Calculated properties

According to r2SCAN with HSE06 band edges, a Gd_Sr center in Sr₆ScAl(BO₃)₆ (R3̄, #148) (in the growth that favours it most) has a formation energy with Fermi level at valence band top (charge +1) of -3.49 eV, a formation energy with Fermi level at valence band top (charge 0) of 2.20 eV and a formation energy with Fermi level at valence band top (charge -1) of 8.04 eV.
At the r2SCAN+rVV10 shifted to the HSE06 gap level, TiOS (P21/m) shows an onset of direct absorption at 10 per μm of 2.75 eV.